Calculated properties

[r2SCAN] Cd4HgTe5 (cadmium mercury telluride) in Cm, neutral vacancy on the tellurium sublattice (VTe) (site 4 of 5), 30-atom host supercell: mean outward shift of the defect site's first shell of neighbours = -0.237 Å, largest shift of a host atom = 2.309 Å
[rVV10] tin dibromide in P63/m, neutral tin antisite on the bromine site (SnBr) (2-fold site), supercell of 36 atoms, under tin-rich conditions: defect formation energy = 1.77 eV
[BEEF-vdW] Cs-K-Cu-Bi compound Cs4KCuBi2 in R-3m: volume = 49.8 Å³/atom
[PBEsol] Ba4Ge2O in P21/m, tin incorporated on the germanium sublattice (SnGe) (site 1 of 2), site fraction 1/8: substitution energy = -0.26 eV
[LDA] rock-salt chromium(III) nitride, iridium incorporated on the chromium sublattice (IrCr), site fraction 1/16 (remark: not the ground state): density of states within about 0.4 eV of the Fermi level = 1.053 states/eV per atom, spin polarisation near the Fermi level = 49.47 %
[r2SCAN] Mg2RhSi (magnesium rhodium silicide) in P63/mmc: volume = 16.7 Å³/atom
[HSE06] SnGe3 (tin germanide) in R3m, neutral native tin interstitial (Sn_i), supercell of 32 atoms, under germanium-rich conditions (remark: doubtful: it includes the strain energy of another functional's geometry): defect formation energy = 2.89 eV
[HSEsol] Ga3AlAs4 (gallium aluminum arsenide) in P21, neutral gallium antisite on the arsenic site (GaAs) (site 4 of 4), 64-atom host supercell: theoretical widest gap near the Fermi level = 0.266 eV, theoretical gap between filled and empty levels = 0.266 eV; vs measured: Ga0.75Al0.25As (alloy, F-43m): band gap = 1.81 eV (film, 300 K, direct, reflectivity)
[sX-LDA] InGaPSb in Pmm2: theoretical smallest direct gap = 0.173 eV
[r2SCAN] Sn2Ge3C in Cm, Ga substituting for Ge (next to 1 Ge and 3 Sn), 1 in 18: density of states within about 0.4 eV of the Fermi level = 0.089 states/eV per atom
[N12] epsilon-titanium(II) oxide (remark: doubtful: the average over energy may be far from the value at the Fermi level itself, and can even change the other way): density of states within about 0.4 eV of the Fermi level = 0.274 states/eV per atom
[vdW-DF-C09] Ti-Pd-Zn compound TiPd2Zn in I4/mmm (remark: doubtful: the average over energy may be far from the value at the Fermi level itself, and can even change the other way): density of states within about 0.4 eV of the Fermi level = 0.732 states/eV per atom
[HSE06] Mg-Pt-Pd compound MgPtPd4 in Cmmm, (0 1 0) slab, 11.6 Å thick film (remark: doubtful: it includes the strain energy of another functional's geometry): surface energy = 1.46 J/m2
[HSE06] Au-Ga compound AuGa in Pnma, lead incorporated on the gallium sublattice (PbGa), site fraction 1/16 (remark: doubtful: it relaxed to a cell whose proportions differ from the given one's by over 8%): density of states within about 0.4 eV of the Fermi level = 0.219 states/eV per atom
[r2SCAN] V-Au-Cu compound VAu7Cu8 in I4/mmm, mid pair: lattice constant a = 8.199 Å, lattice constant c = 13.70 Å, shortest distance between the two V atoms = 3.853 Å
[optB88-vdW] (1 1 0)-oriented Nb3SiN surface in Cmcm, 6.3 Å thick film: work function = 4.03 eV